Calculations on AlS₄ in I4₁/amd, No. 141 with r²SCAN+rVV10 yield a formation energy per atom of -0.36 eV per atom.

Calculations on Rb₂AgTaS₄ in Fddd, No. 70 with r²SCAN+rVV10 yield a formation energy per atom of -1.21 eV per atom.

Calculations on SrAg2Sn2Te4 in R-3m with DFT (r2SCAN) yield a formation energy per atom of -0.56 eV per atom.

Calculations on Sm2ONBr in P3m1 with DFT (r2SCAN) yield a formation energy per atom of -2.62 eV per atom.

Calculations on palladium diantimonide (PdSb₂) in Pnnm, No. 58 with DFT (r2SCAN) yield a formation energy per atom of -0.34 eV per atom.

Calculations on RbWO3F in Cm with DFT (r2SCAN) yield a formation energy per atom of -2.59 eV per atom.

Calculations on TeICl in P21/m with optB86b-vdW yield a formation energy per atom of -0.33 eV per atom.

With DFT (r2SCAN), we obtain for NdZn in Pm3̄m, No. 221 a formation energy per atom of -0.34 eV per atom.

With DFT (r2SCAN), we obtain for Ca5Ga6Te2 in R-3m a formation energy per atom of -0.97 eV per atom.

Calculations on Mn₂ON in P4/mmm, No. 123 with DFT (r2SCAN) yield a formation energy per atom of -1.18 eV per atom.

Calculations on AcBiSb₂O₈ in P2, No. 3 with DFT (r2SCAN) yield a formation energy per atom of -1.97 eV per atom.

Calculations on LuY(BO₃)₂ in P2/c, No. 13 with DFT (r2SCAN) yield a formation energy per atom of -3.33 eV per atom.

With DFT (r2SCAN), we obtain for LaOsSi3 in I4mm a formation energy per atom of -0.67 eV per atom.

With DFT (r2SCAN), we obtain for Mo3O9·H2O in Cm a formation energy per atom of -1.84 eV per atom.

Calculations on Ba₂CuAsS in P6₃/mmc, No. 194 with DFT (r2SCAN) yield a formation energy per atom of -1.50 eV per atom.

Calculations on Mg2ZnP2 in P3m1 with DFT (r2SCAN) yield a formation energy per atom of -0.64 eV per atom.